First-principles data

1. K4Ru2OBr10 in I4/mmm: r2SCAN+rVV10 number of electrons in occupied 4p states per Br atom 5.4, VBM-referenced center of mass of the occupied Br 4p partial DOS -1.92 eV
2. UMnAl2 in Cmcm: r²SCAN number of electrons in occupied 6d states per U atom 3.1, occupied U 6d band center relative to the Fermi level -3.14 eV, number of electrons in occupied 5f states per U atom 3.1, occupied U 5f band center relative to the Fermi level -1.22 eV, number of electrons in occupied 3d states per Mn atom 6.0, occupied Mn 3d band center relative to the Fermi level -2.24 eV